First-principles data

WTi3Se3Te5 (P3m1), on the lattice of WMo3Se3Te5
functional: PBE
average DOS within approximately ±0.4 eV of the Fermi level: 0.621 states/eV per atom

tetragonal cobalt nickel silicide CoNi4Si10 (I4/m, no. 87), pressurized to 2.5 GPa
functional: r2SCAN
average DOS within approximately ±0.4 eV of the Fermi level: 0.187 states/eV per atom

Ta3Nb3C2N4 (Pm), -1.5% biaxial strain in the (010) plane, other dimensions held
functional: PBEsol
average DOS within approximately ±0.4 eV of the Fermi level: 0.236 states/eV per atom

Pu2C3-type La2C3, [111] axis strained uniaxially by -1%
functional: PBEsol
remark: doubtful: the cells may differ in a second way, such as a distortion that only some of them made, so their differences needn't come from the stated change
average DOS within approximately ±0.4 eV of the Fermi level: 0.486 states/eV per atom